Computed values

formula	system	theory	remark	Si-29 contact hyperfine constant [MHz]	²⁹Si anisotropic HFCC A_aniso (A∥ = A_iso + 2A_aniso) [MHz]
diamond cubic Si	Rh at an interstitial site (Rh_i), charge 0, spin 1/2, about C2v symmetry, nucleus: Si with 4 Si at 2.36 to 2.39 Å and 1 Rh at 2.73 Å, 2.73 Å from the atom with the most spin, mean of 4 alike	r²SCAN on HSE06 geometries	sensitive to the k-mesh; rough, as it's sensitive to the k-mesh; the isotropic part lacks core polarization	-7.24	-2.91